compound  space group  system  expt.  functional  calculated band gap [eV]
MgGeP2  I-42d  +1.5% [100]/[001] shear strain  unstrained MgGeP2 (sphalerite, F-43m): band gap = 2.0 eV  HSE06  2.09
Mg3BN3  P63/mmc  P = 12 GPa  -  HSE06  2.73